First-principles data

Calculations on SnSi3CGe3 in Cm with SevenNet-0 (machine-learned potential) yield a modulus of rigidity (Hill average) of 25.53 GPa, a VRH-averaged elastic modulus E of 68.27 GPa, a Poisson's ratio from the Hill-averaged bulk and shear moduli of 0.337, a hardness (Vickers, empirical estimate) of 3.855 GPa, an aggregate compressional wave velocity V_P of 4.837 km/s and a polycrystalline shear wave velocity of 2.398 km/s.

Calculations on TaW6 in C2/m with EAM (force field) yield a modulus of rigidity (Hill average) of 141.8 GPa and a VRH-averaged elastic modulus E of 365.6 GPa.

Calculations on ordered Hf0.5Ti0.5O2 in #26 with PBEsol yield a modulus of rigidity (Hill average) of 24.14 GPa and a VRH-averaged elastic modulus E of 61.74 GPa.

With PET-OMat-S (machine-learned potential), we obtain for Mn2CuAuIn8 in #89 (remark: not the ground state) a modulus of rigidity (Hill average) of 18.33 GPa, a VRH-averaged elastic modulus E of 50.62 GPa, a largest normal-mode wavenumber at the simulation cell's Brillouin-zone center of 206.5 cm^-1, a mixing energy relative to MnCuIn4 and MnAuIn4 in the I422 structure of 0.942 meV per atom, a Poisson's ratio from the Hill-averaged bulk and shear moduli of 0.381 and an aggregate compressional wave velocity V_P of 3.329 km/s.

With PET-OMAD-S+D3(BJ) (machine-learned potential), we obtain for ordered Al0.25Ga0.75P in #215 a modulus of rigidity (Hill average) of 44.60 GPa, a VRH-averaged elastic modulus E of 113.9 GPa, an elastic stiffness c11 of 124.2 GPa, an elastic stiffness c12 of 65.28 GPa and an elastic stiffness c44 of 58.87 GPa.

With EAM (force field), we obtain for Ag3Al4 in #139 a modulus of rigidity (Hill average) of 28.73 GPa, a VRH-averaged elastic modulus E of 77.95 GPa, an elastic stiffness c11 of 131.9 GPa, an elastic stiffness c12 of 59.52 GPa, an elastic stiffness c13 of 78.00 GPa and an elastic stiffness c33 of 120.2 GPa.

With SevenNet-l3i5+D3(BJ) (machine-learned potential), we obtain for ordered Hf0.5Zr0.5S0.5Se1.5 in #6 a modulus of rigidity (Hill average) of 21.23 GPa and a VRH-averaged elastic modulus E of 53.57 GPa.

With optB88-vdW, we obtain for ordered Sn0.625Si0.375 in #215 a modulus of rigidity (Hill average) of 29.14 GPa, a VRH-averaged elastic modulus E of 73.04 GPa and a largest normal-mode wavenumber at the simulation cell's Brillouin-zone center of 315.2 cm^-1.

With PW91, we obtain for SrCaOsH6 in F-43m a modulus of rigidity (Hill average) of 33.99 GPa, a VRH-averaged elastic modulus E of 84.52 GPa, a largest normal-mode wavenumber at the simulation cell's Brillouin-zone center of 1899 cm^-1, a mixing energy relative to Sr2OsH6 and Ca2OsH6 in the Fm-3m structure of 11.78 meV per atom, a Poisson's ratio from the Hill-averaged bulk and shear moduli of 0.243 and an aggregate compressional wave velocity V_P of 4.396 km/s.

Calculations on MnCo4Ni3 in #115 with SevenNet-l3i5 (machine-learned potential) yield a modulus of rigidity (Hill average) of 93.98 GPa, a VRH-averaged elastic modulus E of 238.2 GPa, an elastic stiffness c11 of 228.2 GPa, an elastic stiffness c12 of 132.6 GPa, an elastic stiffness c13 of 141.9 GPa and an elastic stiffness c33 of 249.2 GPa.

With PBEsol, we obtain for ZnGeN2 in #160 a modulus of rigidity (Hill average) of 77.66 GPa, a VRH-averaged elastic modulus E of 201.2 GPa, an elastic stiffness c11 of 285.5 GPa, an elastic stiffness c12 of 120.1 GPa, an elastic stiffness c13 of 86.05 GPa and an elastic stiffness c33 of 321.7 GPa.

With PET-MAD-S 1.6 (machine-learned potential), we obtain for ordered Hf0.5Zr0.5MoC2 in #12 a modulus of rigidity (Hill average) of 151.8 GPa and a VRH-averaged elastic modulus E of 380.4 GPa.